Calculated properties

r2SCAN + Boltzmann transport with electron-phonon scattering predicts that HfNi₂Si₂ (I4/mmm, tetragonal) (remark: this method missed its lab check) has a phonon-limited electrical resistivity along a at 295 K of 15.3 μΩ cm, a c-axis phonon-limited resistivity at 295 K of 8.26 μΩ cm, a resistivity due to phonon scattering at T = 295 K (1/σ_avg, with σ averaged over directions) of 11.9 μΩ cm and a carrier mean free path of the electrons at 295 K, as the ρλ product over the electron-phonon resistivity of 8.04 nm.

r2SCAN + T-matrix and Boltzmann transport gives a Si_B center in cubic BAs (F4̄3m, cubic) (charge +1, defect conc. 1E20 cm-3, w/o free-carrier scattering) (remark: this method missed its lab check on dopants that give free carriers) an average defect scattering rate of 1.5 THz phonons from the force-constant difference alone of 0.036 ns⁻¹, an average defect scattering rate of 2 THz phonons from the force-constant difference alone of 0.13 ns⁻¹, an average defect scattering rate of 3 THz phonons from the force-constant difference alone of 0.97 ns⁻¹, an average defect scattering rate of 4 THz phonons from the force-constant difference alone of 8.8 ns⁻¹, an average defect scattering rate of 6 THz phonons from the force-constant difference alone of 35 ns⁻¹ and an average defect scattering rate of 8 THz phonons from the force-constant difference alone of 13 ns⁻¹.